Computed values

Calculations on the reaction Si-CH3 + H2 → Si-H + CH4 of one molecule with one Si-CH3 bond in amorphous organosilicate dielectric (SiCOH) containing one -CH3 group per silicon atom (simulated as Si22C22O33H66) (attack at the Si of one SiO2C2 unit, 1.85 Å bond picked for low saddle-point energy, leaving C attached to 3 H and 1 Si at 111°, 111° and 113° to this bond) with r²SCAN+rVV10 (remark: not checked against measurements; the glass is a bond-switching model) yield an energy of the molecule beside the bond before it reacts (relative to the free gas and the empty glass) of -0.08 eV.